PBEsol ΔSCF on r²SCAN+rVV10 geometries gives an N atom (in a molecule with no bond to the surface; bonded to 2 C and Zr; accepting an H bond from O; one of 3 alike) of intact adsorbed ZrCp(NMe2)3 on α-cristobalite SiO2(101) surface with 4.9 single silanol groups per nm² (adsorption density 0.61 nm⁻²) (remark: its lab check passed, but had no case like this; at best metastable, as a reacted form is lower) a core-level N 1s binding energy (from the vacuum level of the adsorbate-free surface, calibrated to one measured line) of 403.72 eV.
r²SCAN ΔSCF on r²SCAN+rVV10 geometries predicts that an N atom (in C9H17N2Zr; bonded to 2 C and Zr) of the adsorbed product of the step O-H* + ZrCp(NMe2)3 → O-Zr(C5H5)(NMe2)2* + HNMe2 on hydroxylated monoclinic ZrO2(001), with 7.5 bridging OH per nm² (coverage 0.93 per nm²) (remark: its lab check passed, but had no case like this; the product may have lower forms) has a core-level N 1s binding energy (from the vacuum level of the adsorbate-free surface, calibrated to one measured line) of 402.24 eV.